DFT results

According to r2SCAN meta-GGA, the strontium cadmium gallium oxide SrCdGa4O8 [No. 44] has a density ρ of 5.43 g cm⁻³, a signed distance to the hull of all other phases (positive above) of 36 meV atom⁻¹ and a cohesive energy per atom of 4.76 eV atom⁻¹.

At the r2SCAN+rVV10 level, YIF8 [No. 2] shows a density ρ of 4.29 g cm⁻³, a signed distance to the hull of all other phases (positive above) of 35 meV atom⁻¹ and a cohesive energy per atom of 4.11 eV atom⁻¹.

At the r2SCAN+rVV10 level, Ru2Pd3Sb5 [P212121] (no spin) shows a density ρ of 9.66 g cm⁻³, a cohesive energy per atom of 4.39 eV atom⁻¹ and a density of states at the Fermi level of 0.437 per eV per atom.

According to r2SCAN meta-GGA, Ta6Co6Be intermetallic [No. 166] has a density ρ of 13.97 g cm⁻³, a cohesive energy per atom of 6.31 eV atom⁻¹ and a density of states at the Fermi level of 0.741 per eV per atom.

At the r2SCAN+rVV10 level, In33As28S7 [No. 146] shows a density ρ of 5.31 g cm⁻³, a signed distance to the hull of all other phases (positive above) of 30 meV atom⁻¹, a cohesive energy per atom of 3.26 eV atom⁻¹ and a density of states at the Fermi level of 0.07 per eV per atom.

According to r2SCAN meta-GGA, W4CrFePtCu [No. 2] has a density ρ of 15.64 g cm⁻³ and a signed distance to the hull of all other phases (positive above) of 88 meV atom⁻¹.

At the r2SCAN+rVV10 level, Fe3Zn3As4 [Pmc21] shows a density ρ of 6.57 g cm⁻³, a signed distance to the hull of all other phases (positive above) of 110 meV atom⁻¹, a cohesive energy per atom of 3.25 eV atom⁻¹ and a density of states at the Fermi level of 0.18 per eV per atom.

At the r2SCAN meta-GGA level, the strontium iridium oxide Sr2IrO5 [No. 33] shows a density ρ of 6.83 g cm⁻³, a signed distance to the hull of all other phases (positive above) of 1 meV atom⁻¹ and a cohesive energy per atom of 5.18 eV atom⁻¹.

According to r2SCAN meta-GGA, the barium zinc oxide BaZn3O4 [No. 4] has a density ρ of 5.89 g cm⁻³, a signed distance to the hull of all other phases (positive above) of 25 meV atom⁻¹ and a cohesive energy per atom of 4.15 eV atom⁻¹.

According to r2SCAN meta-GGA, the magnesium niobium nitride MgNb2N4 [No. 122] has a density ρ of 5.12 g cm⁻³, a signed distance to the hull of all other phases (positive above) of 66 meV atom⁻¹ and a cohesive energy per atom of 5.94 eV atom⁻¹.

At the r2SCAN+rVV10 level, the platinum phosphide Pt3P4 [No. 166] shows a density ρ of 10.35 g cm⁻³, a signed distance to the hull of all other phases (positive above) of 325 meV atom⁻¹, a cohesive energy per atom of 5.03 eV atom⁻¹ and a density of states at the Fermi level of 0.26 per eV per atom.

At the r2SCAN meta-GGA level, ZnGeF4 [No. 9] shows a density ρ of 4.60 g cm⁻³, a signed distance to the hull of all other phases (positive above) of 93 meV atom⁻¹ and a cohesive energy per atom of 3.80 eV atom⁻¹.